First-principles data

Crystal, System, Theory, Remark, Initial-state contribution to the O 1s binding energy shift from the average over O atoms in the defect-free film [eV], Initial-state ΔBE(O 1s) vs. the same atom without the defect [eV]
low-density a-InGaZnO4 (ρ = 4.75 g/cm³), "O atom (bonded to 2 In and 1 Zn; 3.67 Å from the defect) at an O vacancy holding one H (charge -1; as H on metal; the missing O was bonded to 1 In, 1 Ga and 2 Zn; nearest metals Zn at 1.7 Å, Ga at 2.0 Å, Zn at 2.3 Å, In at 2.5 Å and Zn at 3.2 Å)", r2SCAN, "not checked against measurements; a learned potential made the glass; it may ionize in a larger cell; metals trap two of the electrons, and in HSE06 such forms are almost never as stable as charge +1; without the cell's charged background, about 0.2 eV higher per unit of positive charge; with the core hole its sign may differ", -0.19, -0.09